Compound; Symmetry; Theory; Result
monoclinic Ca2Cl8GePb; P2/m, no. 10; HSE06; calculated band gap 4.14 eV
triclinic AgCdCl6; P-1, no. 2; r2SCAN+rVV10; net moment 0.00 μB per atom